Computed values

## InN(0001) with H background coverage around the reaction site, reaction GaCl3(g) + NH2* → NH(GaCl2)* + HCl(g) (exchange with a surface group; the two bonds swap partners) at a surface In atom, 3/4 ML H, with an H-terminated In neighbour, 1.30 nm² supercell
r2SCAN+rVV10 results
remark: other bonds change too; the surface rearranged as it relaxed
change in zero-point energy from the separated reactants to the separated products: -0.16 eV